First-principles data

The band of the Mo-N stretch of N bonded to C and Mo (mixed with the rock of CH3 bonded to C; C-N stretch of N bonded to C and Mo; one mode per cell) at the reacting site after the step O-H* + Mo(NtBu)2(NMe2)2 → O-Mo(NtBu)2(NMe2)* + HNMe2 on α-cristobalite SiO2(101) with 4.9 single silanols per nm² (1.6 nm² cell) was studied in rev-vdW-DF2 (remark: the product may have lower forms), where its d_avg of the bonds involved in the stretching mode equals 1.787 angstrom.
Within rev-vdW-DF2, the band of the Ge-H stretch of GeH bonded to Ge and two Si (2 modes per cell) at the reacting site before the step BH3(g) + H* → BH2* + H2(g) (at a surface Ge atom next to Ge) on Si(001)-2x1 with a chemisorbed H layer (slab model with a cell area of 2.4 nm²) is found to have a d_avg of the bonds involved in the stretching mode of 1.553 angstrom.
Within rev-vdW-DF2, the band of the symmetric N-H stretch of weakly hydrogen-bonded NH2 bonded to Si (2 modes per cell) at the reacting site before the step N-H* + SiMe2(NMe2)2 → N-SiMe(NMe2)2* + CH4 on β-Si3N4(0001) with 6.0 NH2/nm² and 6.0 NH/nm² (slab model with a cell area of 1.5 nm²) is found to have a d_avg of the bonds involved in the stretching mode of 1.021 angstrom.
Within PBEsol, the band of the Hf-Cl stretch of Cl bonded to Hf (mixed with the skeletal bend at Hf bonded to seven O; 2 modes per cell) at the reacting site after the step O-HfCl3* + H2O → O-HfCl2(OH)* + HCl (earlier: HfCl4 binds at O-H and loses Cl as HCl) on hydroxylated monoclinic HfO2(-111) slab carrying 2.3 bridging and 2.3 terminal OH groups per square nanometer (slab model with a cell area of 1.3 nm²) (remark: the product may have lower forms) is found to have a d_avg of the bonds involved in the stretching mode of 2.347 angstrom.